First-principles data

HSE06 ΔSCF on r²SCAN+rVV10 geometries run on silanol-terminated SiO2 (α-cristobalite, (101) face) with 4.9 single ≡Si–OH sites per nm², C atom (in C4H12NSi; bonded to 3 H and Si; one of 2 alike) of the adsorbed product of the step O-H* + SiMe2(NMe2)2 → O-SiMe2(NMe2)* + HNMe2, surface coverage 0.61 nm⁻² (remark: its lab check passed, but had no case like this; the product may have lower forms) finished: BE(C 1s) relative to E_vac of the surface prior to adsorption (single-line experimental calibration) = 290.09 eV